PdYBC (100) surface (P4/nmm), t_film = 11.1 Å by r²SCAN → mean distance to the closest neighbouring atom 1.888 Å, vertical distance between the film's topmost and bottommost nuclei 9.546 Å, minimum interatomic distance 1.429 Å
TlSbF6 (100) surface (C2/m), t_film = 3.8 Å by PBEsol → mean distance to the closest neighbouring atom 2.008 Å, vertical distance between the film's topmost and bottommost nuclei 3.587 Å, minimum interatomic distance 1.885 Å
SrRh2O6 (P-31m), (11-20) surface, 10.4 Å film by r²SCAN → mean distance to the closest neighbouring atom 1.944 Å, vertical distance between the film's topmost and bottommost nuclei 9.518 Å, minimum interatomic distance 1.748 Å
Mo2Ti3WC6 (100) surface (C2/m), t_film = 9.2 Å by r²SCAN → mean distance to the closest neighbouring atom 2.076 Å, vertical distance between the film's topmost and bottommost nuclei 7.705 Å, minimum interatomic distance 2.008 Å
η-Mn3N2 (101) surface, t_film = 8.2 Å by r²SCAN (remark: not the ground state) → mean distance to the closest neighbouring atom 1.958 Å, vertical distance between the film's topmost and bottommost nuclei 7.375 Å, minimum interatomic distance 1.903 Å
Cu8Ag (0001) surface (R-3), t_film = 6.3 Å by r²SCAN → mean distance to the closest neighbouring atom 2.554 Å, vertical distance between the film's topmost and bottommost nuclei 4.203 Å, minimum interatomic distance 2.545 Å
HfSeTe (P-3m1), ultrathin sheet, 5 ML by r²SCAN+D3(BJ) → mean distance to the closest neighbouring atom 2.735 Å, height difference Δz between the highest and lowest atoms 29.26 Å, average spacing between neighboring layers 6.495 Å
Ca2SCl2 (R-3m), sheet, 2 layers by HSE06+D3 → mean distance to the closest neighbouring atom 2.759 Å, height difference Δz between the highest and lowest atoms 15.33 Å, average spacing between neighboring layers 9.221 Å